Calculated properties

compound	space group	theory	formation energy [eV/atom]	experimental value
tetragonal Pt8Be intermetallic	I4/mmm, No. 139	DFT (r2SCAN)	-0.14	-
PaTa2	I4/mmm	DFT (r2SCAN)	0.07	-
trigonal As2Ga3Na3O14Te	P321, No. 150	DFT (PBEsol)	-1.65	-
triclinic Ag8CdGa6Mg16PbS32	P1, No. 1	r2SCANh	-1.13	-
cubic MgIr2O4 (magnesium iridium oxide)	Fd-3m, No. 227	DFT (r2SCAN)	-1.20	-
monoclinic CuGa3Ge6Lu6Ni2Y6	P21/m, No. 11	DFT (r2SCAN)	-0.75	-
trigonal Br3Cl4GaI6Sn4	P-3, No. 147	HSE06+D3	-0.74	-
monoclinic O14Ta2Te3	P21/c, No. 14	DFT (r2SCAN)	-1.72	-
orthorhombic HfLaN10Ta3Ti2	Amm2, No. 38	DFT (r2SCAN)	-1.45	-
triclinic ZnNi9O10 (zinc nickel oxide)	P-1, No. 2	hybrid DFT (HSE06)	-1.47	-
orthorhombic CrO2 (chromium oxide)	Pbca, No. 61	DFT (r2SCAN)	-2.12	CrO2 (P42/mnm): formation enthalpy = -598 kJ/mol (298 K)
triclinic As3IrNi3Se5	P1, No. 1	DFT (r2SCAN)	-0.37	-
monoclinic La2NbVO6 (lanthanum niobium vanadium oxide)	P21/c, No. 14	DFT (r2SCAN)	-3.22	-
tetragonal YCu3O6 (yttrium copper oxide)	I41/a, No. 88	HSEsol	-1.25	-
Mo3Ir	Pm-3n	DFT (r2SCAN)	-0.10	-
tetragonal AlGeLiTe4	I-4, No. 82	DFT (r2SCAN)	-0.49	-
tetragonal TiVO4 (titanium vanadium oxide)	I-4, No. 82	r2SCAN+U	-2.86	-
monoclinic Sr3Y8CuF32 (strontium yttrium copper fluoride)	Pm, No. 6	r2SCAN0	-4.33	-
monoclinic K3Na3O8Sb2	P2, No. 3	DFT (PBEsol)	-1.64	-
tetragonal ZrSnGe (zirconium tin germanide)	P4/nmm, No. 129	DFT (r2SCAN)	-0.40	-
rhombohedral BiZn8Co15S32 (bismuth zinc cobalt sulfide)	R-3m, No. 166	DFT (r2SCAN)	-0.60	-
cubic Ag3O4ReTe	P213, No. 198	DFT (r2SCAN)	-0.94	-
LiYH4	Pban	DFT (r2SCAN)	-0.54	-
cubic RhPt6Ge (rhodium platinum germanide)	Fm-3m, No. 225	DFT (r2SCAN)	-0.12	-
cubic Ca3ZnC (calcium zinc carbide)	Pm-3m, No. 221	DFT (r2SCAN)	0.10	-
cubic B6Fe20Ge3	Fm-3m, No. 225	DFT (r2SCAN)	-0.10	-
orthorhombic BrRhTe	Pmmn, No. 59	r2SCAN+rVV10	-0.50	-
rhombohedral Co6O15Ta2Te2	R32, No. 155	r2SCAN+U+rVV10	-1.77	-
AgRhTe4	Cmcm	r2SCAN+rVV10	-0.05	-
orthorhombic AsInMgTe	Pmn21, No. 31	r2SCANh	-0.71	-
monoclinic TlCuZn10S12 (thallium copper zinc sulfide)	Cm, No. 8	r2SCANh	-0.89	-
Na2MoO4	Fddd	DFT (r2SCAN)	-2.20	Na2MoO4 (Fd-3m): formation enthalpy = -1465 kJ/mol (298 K)